Simulation summary

Y4ScAlN6 in C2/m was studied in r2SCAN+D3(BJ)+SOC (remark: doubtful: it includes the strain energy of another functional's geometry), where its ΔE_mix vs. Immm Y2ScN3 and Immm Y2AlN3 equals 17.32 meV/atom.